Calculated properties

| compound | symmetry | system | functional | N(E) within ~0.4 eV of E_F [states/eV per atom] |
|---|---|---|---|---|
| Ag₅Al | Cmmm, No. 65 | neutral Ag monovacancy (site 2 of 3), supercell size: 36 atoms | hybrid DFT (HSE06) | 0.258 |
| Ti₃TaAl₂C₂ | P3m1, No. 156 | - | DFT (r2SCAN) | 0.352 |